1. tungstenite (tungsten disulfide) [P63/mmc, hexagonal], Ru_W: HSE06 hybrid DFT (remark: less sure for a partly filled d or f shell) (0/+1) donor level above the valence band 0.31 eV, (0/+1) donor level below the conduction band 1.28 eV
2. hexagonal lanthanum oxide [P-3m1, trigonal], Au_i: G₀W₀@r2SCAN + r2SCAN relaxation energies (remark: a lower state may be missing; spin-orbit coupling matters here, and is left out; less sure for a partly filled d or f shell; r2SCAN misplaces the host's 4f levels; the host's gap may be too narrow; not converged with the cell's size; not checked against measurements) (+1/+3) transition level above the valence band 1.23 eV, (-1/+1) transition level above the valence band 2.98 eV
3. diamond-cubic germanium [Fd-3m, cubic], Nb_Ge: G₀W₀@r2SCAN + r2SCAN relaxation energies (remark: an unsure finite-size correction; spin-orbit coupling matters here, and is left out; less sure for a partly filled d or f shell; not converged with the cell's size; not checked against measurements) (0/+1) donor level above the valence band 0.25 eV
4. rhombohedral lithium niobate [R3c, rhombohedral], Ru_i: G₀W₀@r2SCAN + r2SCAN relaxation energies (remark: a lower state may be missing; less sure for a partly filled d or f shell; a charge may not be stable; the host's gap is unsure; the guest may have taken a host atom's site; not converged with the cell's size; not checked against measurements) (+2/+3) triple donor level above the valence band 2.96 eV